Crystal & Symmetry & Case & Theory & Remark & Result \\
\hline
Ge5Si3 & P3m1 & +3% biaxial strain in the (0001) plane, other dimensions held & PBE & - & mean nearest-neighbour (NN) spacing 2.473 Å; shortest Ge–X distance (X in the first shell) 2.447 Å; first-shell Ge bond distance (max.) 2.514 Å \\
Cr1 Mo1 N2 & P-3m1, No. 164 & P-3m1 order with 62% unlike pairs & r2SCAN & doubtful: the cells may differ in a second way, such as a distortion that only some of them made, so their differences needn't come from the stated change & density of states N(E) averaged over approximately EF ± 0.4 eV 0.517 states/eV per atom \\